[r2SCAN+rVV10] bare Ni(111), surface Ni atom (bonded to H and 9 Ni; level with the adsorbate-free surface's top heavy atom; one of 4 alike) beside the adsorbed product of the step H2 → H* + H* (H2 dissociates at a bond to H), coverage 1.20 per nm² (remark: the product may have lower forms): bond length Ni-H = 1.71 Å, shortest bond length Ni-Ni = 2.43 Å, longest bond length Ni-Ni = 2.47 Å